Q: What does the study of doping limits (r²SCAN+rVV10, against HSE06's band edges) give for SrCa3Se4 (P6_3mc)?
A: The E_CBM − E_pin for n-type doping is -1.07 eV, the lowest Fermi level attainable by p-type doping, referenced to the VBM is -0.50 eV and the larger of the n-type and p-type doping limits is -0.50 eV.